Calculated properties

Crystal, Space group, Theory, Arithmetic mean of the Voigt and Reuss shear moduli [GPa], Young's modulus (Voigt–Reuss–Hill average) [GPa], Elastic stiffness c11 [GPa], Elastic stiffness c12 [GPa], Elastic stiffness c13 [GPa], Elastic stiffness c33 [GPa]
TaPd₈, "I4/mmm, tetragonal", PET-MAD-S 1.6 (machine-learned potential), 61.35, 164.1, 271.0, 89.62, 142.1, 223.0